Simulation summary

Q: What does r2SCAN-D4/SMD//B3LYP-D4 give for the reaction producing InCl$_2$(OOH)(H$_2$O) plus In(OH)$_2$(NH$_2$)(H$_2$O) from In(OH)$_2$(NHInCl$_2$(H$_2$O))(H$_2$O) and H$_2$O$_2$ in aqueous medium (in pure water, 1 M undissociated molecules, continuum solvation only) (remark: checked against only a few measurements)?
A: The Gibbs free energy change for the reaction at 25 °C is 15.4 kJ/mol.

Q: What does LC-ωPBE-D3(BJ)/SMD//B3LYP-D4 give for the reaction HCl + ZrF$_3$(NH$_2$) → NH$_3$ + ZrF$_3$Cl in aqueous solution (in pure water, 1 M undissociated molecules, continuum solvation only) (remark: checked against only a few measurements)?
A: The Gibbs free energy change for the reaction at 25 °C is -84.7 kJ/mol.

Task: estimate the LC-ωPBE-D3(BJ)/SMD//B3LYP-D4 result for Si(NH$_2$)(NHSiH$_3$)$_3$ + H$_3$PO$_4$ → NH$_3$ + Si(NHSiH$_3$)$_3$(OP(O)(OH)$_2$) in aqueous solution (in pure water, 1 M undissociated molecules, continuum solvation only) (remark: checked against only a few measurements).
Answer: Gibbs free energy change for the reaction at 25 °C -50.6 kJ/mol

Task: estimate the DLPNO-CCSD(T)/CBS//B3LYP-D4 plus ωB97M-V/SMD solvation result for the formation of P(O)(OH)$_2$(OCd(OH)(H$_2$O)$_2$) and TeH$_2$ from H$_3$PO$_4$ and Cd(OH)(TeH)(H$_2$O)$_2$ in water (in pure water, 1 M undissociated molecules, continuum solvation only) (remark: checked against only a few measurements).
Answer: Gibbs free energy change for the reaction at 25 °C 25.9 kJ/mol

Task: estimate the ωB97M-V/C-PCM//B3LYP-D4 result for the aqueous reaction HOCl + H16O2Si10 (SMILES O[Si]1(O)[SiH]2[SiH2][SiH]3[SiH2][SiH]([SiH2]2)[SiH2][SiH]1[SiH2]3) → HCl + H16O3Si10 (SMILES O[Si]1(O)O[SiH]2[SiH2][SiH]3[SiH2][SiH]([SiH2]2)[SiH2][SiH]1[SiH2]3) (undissociated molecules at 1 mol/L in pure water, no explicit solvent) (remark: checked against only a few measurements).
Answer: Gibbs free energy change for the reaction at 25 °C -434.9 kJ/mol

Task: estimate the LC-ωPBE-D3(BJ)/SMD//B3LYP-D4 result for the formation of AlCl2(OOH)(H2O) and Al(OH)3(H2O) from H2O2 and Al(OH)2(OAlCl2(H2O))(H2O) in aqueous solution (un-ionized molecules at 1 M in pure water, without explicit solvation) (remark: checked against only a few measurements).
Answer: Gibbs free energy change for the reaction at 25 °C 63.2 kJ/mol

Q: What does ωB97M-V/SMD//B3LYP-D4 give for the aqueous reaction H2O + Hf(OH)(OSiH3)3 → SiH3(OH) + Hf(OH)2(OSiH3)2 (undissociated molecules at 1 mol/L in pure water, no explicit solvent) (remark: checked against only a few measurements)?
A: The Gibbs free energy change for the reaction at 25 °C is 14.5 kJ/mol and the electronic reaction energy is 32.4 kJ/mol.

Q: What does LC-ωPBE-D3(BJ)/SMD//B3LYP-D4 give for the reaction HF + Ge(GeH$_3$)$_2$(OGeH$_3$)$_2$ → GeF(GeH$_3$)(OGeH$_3$)$_2$ + GeH$_4$ in aqueous solution (in pure water, 1 M undissociated molecules, continuum solvation only) (remark: checked against only a few measurements; the continuum hydrates HF too weakly)?
A: The Gibbs free energy change for the reaction at 25 °C is -52.1 kJ/mol.

Q: What does DLPNO-CCSD(T)/CBS//B3LYP-D4 plus ωB97M-V/SMD solvation give for the aqueous reaction HF + Si(SiH3)3(NHSiH3) → SiF(SiH3)3 + SiH3(NH2) (undissociated molecules at 1 mol/L in pure water, no explicit solvent) (remark: checked against only a few measurements; the continuum hydrates HF too weakly)?
A: The Gibbs free energy change for the reaction at 25 °C is -54.3 kJ/mol.

Q: What does LC-ωPBE-D3(BJ)/SMD//B3LYP-D4 give for the transformation of TiF$_3$(OSi(OH)$_3$) into TiF$_3$(OP(O)(OH)$_2$) by aqueous H$_3$PO$_4$ with release of Si(OH)$_4$ (in pure water, 1 M undissociated molecules, continuum solvation only) (remark: checked against only a few measurements)?
A: The Gibbs free energy change for the reaction at 25 °C is 9.1 kJ/mol.

Q: What does PBE0-D3(BJ)/SMD//B3LYP-D4 give for the aqueous reaction H2O2 + H6O5Si3 (SMILES O[Si]1(O)O[SiH2]O[SiH2]O1) → Si(OH)2(OOH)(OSiH2OSiH2OH) (in pure water, 1 M undissociated molecules, continuum solvation only) (remark: checked against only a few measurements)?
A: The Gibbs free energy change for the reaction at 25 °C is 36.0 kJ/mol.

Q: What does DLPNO-CCSD(T)/CBS//B3LYP-D4 plus ωB97M-V/SMD solvation give for the reaction HF + Si(OH)(GeH$_3$)$_3$ → SiF(GeH$_3$)$_3$ + H$_2$O in aqueous solution (in pure water, 1 M undissociated molecules, continuum solvation only) (remark: checked against only a few measurements; the continuum hydrates HF too weakly)?
A: The Gibbs free energy change for the reaction at 25 °C is -30.8 kJ/mol.

Task: estimate the DLPNO-CCSD(T)/CBS//B3LYP-D4 plus ωB97M-V/SMD solvation result for the reaction H$_2$O + SiF$_3$(SiH$_2$OH) → SiH$_3$(OH) + SiF$_3$(OH) in aqueous solution (in pure water, 1 M undissociated molecules, continuum solvation only) (remark: checked against only a few measurements).
Answer: Gibbs free energy change for the reaction at 25 °C -130.2 kJ/mol

Task: estimate the LC-ωPBE-D3(BJ)/SMD//B3LYP-D4 result for the aqueous reaction CH3COOH + Zr(OH)3(OZr(OH)3) → Zr(OH)3(OC(O)(CH3)) + Zr(OH)4 (undissociated molecules at 1 mol/L in pure water, no explicit solvent) (remark: checked against only a few measurements).
Answer: Gibbs free energy change for the reaction at 25 °C 6.9 kJ/mol

Q: What does DLPNO-CCSD(T)/CBS//B3LYP-D4 plus ωB97M-V/SMD solvation give for the aqueous reaction [BF3(OSiH3)]⁻ + H2O → [BF3(OH)]⁻ + SiH3(OH) (in pure water, 1 M undissociated molecules, continuum solvation only) (remark: checked against only a few measurements)?
A: The Gibbs free energy change for the reaction at 25 °C is 3.3 kJ/mol.

Task: estimate the ωB97M-V/SMD//B3LYP-D4 result for the reaction CH$_3$C(O)OOH + Ge(GeH$_3$)$_3$(OGeH$_3$) → CH$_3$COOH + Ge(GeH$_3$)$_2$(OGeH$_3$)$_2$ in aqueous solution (in pure water, 1 M undissociated molecules, continuum solvation only) (remark: checked against only a few measurements).
Answer: Gibbs free energy change for the reaction at 25 °C -369.2 kJ/mol and electronic reaction energy -374.0 kJ/mol